Calculated properties

r2SCAN+rVV10 run on BaCsBr3 (Cmcm) finished: density = 4.06 g/cm³, cohesive energy = 3.79 eV/atom [observed: BaCsBr3 (phase not stated): density = 3.8 g/cm³ (single crystal, Eu-doped)]